Computed values

1. Ni2Ge (dinickel germanide) [P6_3/mmc]: r²SCAN theoretical density 9.14 g cm⁻³, energy relative to competing phases 33 meV atom⁻¹, E_coh per atom 4.62 eV/atom, DOS at the Fermi level 0.60 per eV per atom
2. warwickite MgGaO(BO3): r²SCAN theoretical density 4.27 g cm⁻³, energy relative to competing phases -3 meV atom⁻¹, E_coh per atom 5.74 eV/atom
3. T2-MgAl2C2: r2SCAN+rVV10 theoretical density 3.01 g cm⁻³, energy relative to competing phases -43 meV atom⁻¹, E_coh per atom 5.15 eV/atom
4. Li2Mg2Si5O13 [P-1]: r²SCAN theoretical density 2.75 g cm⁻³, energy relative to competing phases 23 meV atom⁻¹, E_coh per atom 5.98 eV/atom